Computed values

compound & space group & case & theory & remark & highest phonon wavenumber at q = 0 (without LO–TO splitting) [cm^-1] \\
\hline
AlB2-type yttrium diboride & - & -0.75% equibiaxial strain in (10-10) & GGA-PBEsol & without LO-TO splitting & 649 \\
antifluorite Mg2Ge & Fm-3m & on the lattice of Mg2Si & GGA-PBEsol & without LO-TO splitting & 260 \\